Calculated properties

Calculations on S_O in monoclinic hafnia (charge +3, spin 1/2, on the O site with 3 Hf at a mean 2.08 Å, about C1 symmetry, nucleus: O with 1 S at 1.98 Å and 3 Hf at 2.12 to 2.20 Å, 1.98 Å from the atom with the most spin) with HSE (remark: this charge is never the stable one) yield an isotropic hyperfine interaction with the oxygen-17 nucleus of -39.4 MHz, an A_dip(¹⁷O) (A∥ = A_iso + 2A_dip) of -24.0 MHz, a ¹⁷O quadrupole coupling constant of -4.75 MHz, an electric field gradient asymmetry parameter of 0.14, a net spin within the atom's Voronoi cell of 0.146 electrons and a N_s↑ − N_s↓ in the atom's PAW sphere of 0.005 electrons.